Computed values

Fr5BrClI3 in Cm, monoclinic | DFT (PBEsol) | volume 53.4 Å³ per atom
Sc6Sb5Se in C2/m, monoclinic | DFT (PBEsol) | volume 23.6 Å³ per atom
Ti4Mg4SrBaO14 in Cm, monoclinic | SevenNet-l3i5 (machine-learned potential) | volume 11.9 Å³ per atom
CdSrRaSb2 in Cmc2_1, orthorhombic | hybrid DFT (HSE06) | volume 36.8 Å³ per atom
Ga2AuMgBa in Imm2, orthorhombic | DFT (PBEsol) | volume 23.0 Å³ per atom
Ni2PdFe2Mn in P4/mmm, tetragonal | r²SCAN+rVV10 | volume 12.3 Å³ per atom
Ca2NCl in P63/mmc | DFT (PBEsol) | volume 18.5 Å³ per atom
TaTi2ZrN in P4/mmm, tetragonal | SevenNet-l3i5 (machine-learned potential) | volume 16.0 Å³ per atom
RuFeK2S6 in R3m, rhombohedral | PET-OMat-S (machine-learned potential) | volume 23.5 Å³ per atom
GaAg2AuLa4 in R-3m, rhombohedral | r²SCAN+SOC | volume 27.2 Å³ per atom
Ga3PAs2 in C2/m, monoclinic | hybrid DFT (HSE06) | volume 18.2 Å³ per atom
Au3Na2KAs2 in R-3m, rhombohedral | DFT (r2SCAN) | volume 24.2 Å³ per atom
Sn4CuAuCo2 in P-3m1, trigonal | SevenNet-0 (machine-learned potential) | volume 19.1 Å³ per atom
CuLaCaTe3 in P2_1/m, monoclinic | r²SCAN+rVV10 | volume 31.4 Å³ per atom
CoNiAuCuN in Pmmm | DFT (r2SCAN) | volume 11.4 Å³ per atom
Hg3SSe2 in Cc, monoclinic | PET-OMAD-S (machine-learned potential) | volume 27.6 Å³ per atom
Sn2PbCd2S5 in C2/m | PET-MAD-S 1.6+D3(BJ) (machine-learned potential) | volume 23.0 Å³ per atom
AuNiTe4 in P2/m, monoclinic | DFT (PBEsol) | volume 23.8 Å³ per atom
Ba2ZnSn in P21/m | DFT (r2SCAN) | volume 38.2 Å³ per atom
Ni3IrB2 in C2/m, monoclinic | DFT (PBEsol) | volume 10.1 Å³ per atom
Cr3Mo3W6C2N10 in Cm, monoclinic | DFT (PBEsol) | volume 9.5 Å³ per atom
CaRu2BSn2 in P4/mmm, tetragonal | PET-OMat-S (machine-learned potential) | volume 18.7 Å³ per atom
Cd6Se4TeS in C222, orthorhombic | DFT (r2SCAN) | volume 29.3 Å³ per atom
W2P3 in C2/m, monoclinic | PET-OMAD-S (machine-learned potential) | volume 15.2 Å³ per atom